Crystal & Symmetry & Functional & Remark & Magnetic moment [μB/atom] \\
\hline
W$_3$Nb$_5$Na$_3$K$_5$O$_{24}$ & P1, triclinic & r²SCAN & the magnetic order is undecided & 0.01 \\
AlGa$_3$N$_4$ & Pmn2$_1$, orthorhombic & r²SCAN & - & 0.00 \\
Re$_4$Hf$_9$As & P6$_3$/mmc, hexagonal & r²SCAN & - & 0.00 \\
HgHo$_6$Se$_4$ & Cmcm, orthorhombic & r²SCAN+rVV10 & 4f moments left out & 0.00 \\
SnGa$_4$Sb$_2$Te & I$\bar{4}$, tetragonal & HSEsol & - & 0.00 \\
Th$_5$C & R$\bar{3}$m, rhombohedral & r²SCAN & - & 0.00 \\
In$_2$ZnAg$_2$S$_5$ & Cm, monoclinic & r²SCAN+rVV10 & - & 0.00 \\
GeMoO$_4$ & C2/m, monoclinic & HSE06 & - & 0.00 \\